compound & space group & functional & result \\
\hline
Y3SbTe2 & P-3m1 & r²SCAN+rVV10 & D(EF) with spin-orbit interaction 0.48 per eV per atom \\
Ga3AuTi2 & Imm2 & DFT (r2SCAN) & D(EF) with spin-orbit interaction 0.31 per eV per atom \\
SnCa2Sb4 & P-4m2 & r²SCAN+rVV10 & D(EF) with spin-orbit interaction 0.33 per eV per atom \\
SnCuPd4 & C2/m & DFT (r2SCAN) & D(EF) with spin-orbit interaction 0.39 per eV per atom \\
Au3Pd4Sc & I4/mmm & DFT (r2SCAN) & D(EF) with spin-orbit interaction 0.26 per eV per atom \\
PtY6Se2S3 & C2/m & DFT (r2SCAN) & D(EF) with spin-orbit interaction 0.39 per eV per atom \\
W2U2C3 & C2/m & DFT (r2SCAN) & D(EF) with spin-orbit interaction 0.97 per eV per atom \\
In3Pt12Mg & P4/mmm & DFT (r2SCAN) & D(EF) with spin-orbit interaction 0.80 per eV per atom \\
IrCrBiO6 & P42nm & r²SCAN+U & D(EF) with spin-orbit interaction 0.09 per eV per atom \\
TaMnPt2 & I4/mmm & DFT (r2SCAN) & D(EF) with spin-orbit interaction 0.33 per eV per atom; spin-orbit-corrected cohesive energy E_coh 5.94 eV/atom \\
NpTh2Ba3N6 & C2/m & DFT (r2SCAN) & D(EF) with spin-orbit interaction 0.22 per eV per atom \\
CuHf2Si & P21/m & DFT (r2SCAN) & D(EF) with spin-orbit interaction 0.72 per eV per atom; spin-orbit-corrected cohesive energy E_coh 5.71 eV/atom \\
La2MgIr4Si3 & P-4m2 & DFT (r2SCAN) & D(EF) with spin-orbit interaction 0.61 per eV per atom; spin-orbit-corrected cohesive energy E_coh 5.87 eV/atom \\
Ga3AgHf2 & Cm & DFT (r2SCAN) & D(EF) with spin-orbit interaction 0.35 per eV per atom \\
Au2La3Sb3 & P63/mmc & r²SCAN+rVV10 & D(EF) with spin-orbit interaction 0.07 per eV per atom \\
NaRhBi & P4/nmm & DFT (r2SCAN) & D(EF) with spin-orbit interaction 0.70 per eV per atom \\
Sn2In3Sr2 & C2/m & DFT (r2SCAN) & D(EF) with spin-orbit interaction 0.28 per eV per atom \\
Ca2Au9Sn & R-3m & DFT (r2SCAN) & D(EF) with spin-orbit interaction 0.26 per eV per atom \\
Zr4AgAuN2 & Amm2 & DFT (r2SCAN) & D(EF) with spin-orbit interaction 0.28 per eV per atom \\
ZnPt3Rh & Cmcm & DFT (r2SCAN) & D(EF) with spin-orbit interaction 0.83 per eV per atom; spin-orbit-corrected cohesive energy E_coh 4.69 eV/atom \\
Hf6CO & P-31c & DFT (r2SCAN) & D(EF) with spin-orbit interaction 0.23 per eV per atom; spin-orbit-corrected cohesive energy E_coh 6.82 eV/atom \\
Am2Mn2O7 & Fd-3m & r²SCAN+U & D(EF) with spin-orbit interaction 0.41 per eV per atom \\
Sn2Pd8Zr & C2/m & DFT (r2SCAN) & D(EF) with spin-orbit interaction 0.42 per eV per atom \\
Sc2SeI2 & R-3m & r²SCAN+rVV10 & D(EF) with spin-orbit interaction 0.39 per eV per atom \\
CuPtPdLa2 & P21/m & DFT (r2SCAN) & D(EF) with spin-orbit interaction 0.56 per eV per atom \\
CrNiTe4 & C2/m & r²SCAN+rVV10 & D(EF) with spin-orbit interaction 0.36 per eV per atom \\
Zn3AuZr & P21/m & DFT (r2SCAN) & D(EF) with spin-orbit interaction 0.32 per eV per atom \\
HgBaK2As2 & Pmc21 & r²SCAN+rVV10 & D(EF) with spin-orbit interaction 0.01 per eV per atom \\
NiPtZn6 & Fmmm & DFT (r2SCAN) & D(EF) with spin-orbit interaction 0.31 per eV per atom; spin-orbit-corrected cohesive energy E_coh 2.55 eV/atom \\
Ba3RhAu2 & Pnma & DFT (r2SCAN) & D(EF) with spin-orbit interaction 0.53 per eV per atom \\
NiPtO4 & Cmmm & r²SCAN+U & D(EF) with spin-orbit interaction 0.07 per eV per atom \\
PtRh3Mg4 & I4/mmm & DFT (r2SCAN) & D(EF) with spin-orbit interaction 0.40 per eV per atom; spin-orbit-corrected cohesive energy E_coh 4.06 eV/atom \\